With MACE-MPA-0 (machine-learned potential), we obtain for triclinic intermetallic LaMo$_{11}$Ir$_4$ [P1] (middle dopant pair) (remark: doubtful: the cells may differ in a second way, such as a distortion that only some of them made, so their differences needn't come from the stated change) a pair association energy (negative favors association) of -0.612 eV.
With HSE, we obtain for monoclinic scandium indium nitride ScInN$_2$ [C2/c] a computed largest gap near E$_F$ of 2.796 eV and a computed ε(lowest unoccupied) − ε(highest occupied) of 2.796 eV.
Calculations on tetragonal strontium palladium tin arsenide Sr$_2$Pd$_4$Sn$_3$As [P-4m2] with HSE12 yield a DOS within ~0.4 eV of E$_F$ of 0.387 states/eV per atom.
With r²SCAN, we obtain for tetragonal intermetallic TiMnRh$_2$(110) surface [P4/mmm] (thickness t = 8.7 Å) a net spin moment of 1.10 μB/atom.
With GGA-PBEsol, we obtain for orthorhombic vanadium carbide V$_3$C$_2$ [Cmcm] a lowest optical phonon frequency at Γ (imaginary shown as negative) of 193.4 cm⁻¹.
With r²SCAN, we obtain for Ni substituting for Co (site 3 of 3) in RuCo5Al6 [Cmmm] (20% Ni) a lattice parameter along the a axis of 4.024 Å, a unit-cell edge length b of 12.08 Å, a lattice parameter c of 5.774 Å, a mean distance between the dopant and its 14 nearest neighbours of 2.647 Å and a ΔV$_{atom}$/V$_{atom}$ of 0.528 %.
Calculations on Cl at the S position ($\mathrm{Cl_{S}}$) in monoclinic Ag$_2$HgGeSTe$_3$ [Cm] (1 out of 4) with HSE yield a computed largest gap near E$_F$ of 0.583 eV and a computed ε(lowest unoccupied) − ε(highest occupied) of 0.000 eV.
With r²SCAN, we obtain for a (010) film of intermetallic CaNiAl (thickness: approx. 8 Å, indexing: ordered cell, substitution: Co for outermost Ni) a DOS within ~0.2 eV of E$_F$ of 0.677 states/eV per atom, a spin polarization around the Fermi energy of -10.06 % and a max. atomic spin moment m$_s$ of 1.640 Bohr magnetons.
With rev-vdW-DF2, we obtain for monoclinic NbTeSeI$_2$ [C2/m] a volume per atom of 31.3 Å³ per atom.
Calculations on triclinic Co$_4$Sb$_4$Te$_3$S [P1] with r²SCAN (remark: doubtful: the average over energy may be far from the value at the Fermi level itself, and can even change the other way) yield a DOS within ~0.4 eV of E$_F$ of 0.274 states/eV per atom.
With GGA-PBEsol, we obtain for a (001) film of intermetallic Pd$_4$Au$_5$ (approximately 12 Å thick, {100} in cubic notation) a DOS within ~0.2 eV of E$_F$ of 0.721 states/eV per atom.
With MACE-MPA-0 (machine-learned potential), we obtain for MnFe2PtNi4 [Amm2] a volume per atom of 12.1 Å³ per atom.
With HISS, we obtain for the (001) surface of Pb4SSe3 [P21/m] (12.1 Å film) an electron affinity of 3.17 eV.
Calculations on monoclinic potassium gallium selenide KGaSe$_2$ [C2/c] with PET-OMat-S+D3(BJ) (machine-learned potential) yield a volume per atom of 28.8 Å³ per atom.
With r²SCAN, we obtain for a neutral Ag monovacancy ($\mathrm{V_{Ag}}$) (5-fold site) in tetragonal intermetallic Sr$_2$Ag$_3$AlSn$_4$ [P-4m2] (30-atom supercell, referenced to the pure elements) an E$_{form}$ of 0.49 eV.
With GGA-PBEsol, we obtain for orthorhombic intermetallic Pd$_3$Cu$_2$In(010) surface [Cmmm] (thickness t = 6.2 Å) a surface energy γ of 1.39 J/m2.